DFT (r2SCAN) gives Ga2TeS2 (space group I41md) a r2SCAN electronic dielectric constant of 6.01.

DFT (r2SCAN) predicts that Ba2 Bi2 O5 (space group No. 14) has a r2SCAN electronic dielectric constant of 4.87.

DFT (r2SCAN) predicts that lanthanum orthoantimonate (space group No. 14) has a r2SCAN electronic dielectric constant of 4.19.

DFT (r2SCAN) predicts that Lu4Hf3O12 (space group P-1) has a r2SCAN electronic dielectric constant of 4.18.